Computed values

At the r2SCAN+rVV10 level, a Cl atom (bonded to Si; accepting an H bond from N; one of 2 alike) of intact adsorbed SiCl4 on a-Si3N4 with 4.3 NH2/nm² and 4.3 NH/nm² (adsorption density 0.86 nm⁻²) (remark: one small patch, and a learned potential made the glass; the surface is metastable, as it has a lower form; a bond of the surface opens) shows a Cl–Si bond length of 2.08 angstrom, a H···A hydrogen-bond length (accepted from N) of 2.57 angstrom and a vertical distance above the highest heavy atom of the adsorbate-free surface of 1.2 angstrom.